First-principles data

Within r²SCAN+rVV10 on rescaled PBEsol geometries, the [0-11] step (for a miscut toward (100)) on the (211) surface of W [Im-3m] (not reconstructed, height of one monolayer) (remark: this method missed its lab check; run without spin, though a magnetic state lies lower; depends on the convention for the terraces' area, here their perpendicular projection) is found to have a formation energy per unit step length extrapolated to the non-interacting step limit from terrace widths between 4.6 and 15.5 Å of 164.8 meV/Å.

Within RPBE on rescaled PBEsol geometries, the surface step with line direction [1-10] on the (110) plane of Rh [Fm-3m] (not reconstructed, height of one monolayer) (remark: the same calculation in r2SCAN+rVV10 missed its lab check; not converged with the slab's thickness or the k-mesh) is found to have a formation energy per unit step length extrapolated to the non-interacting step limit from terrace widths between 5.7 and 13.2 Å of -2.7 meV/Å.

The surface step with line direction [3-31] on the (110) plane of Si₂W (C11b structure, unreconstructed, one layer high) was studied in LDA on rescaled PBEsol geometries (remark: the same calculation in r2SCAN+rVV10 missed its lab check), where its formation energy per unit step length extrapolated to the non-interacting step limit from terrace widths between 3.4 and 10.2 Å equals 135.5 meV/Å.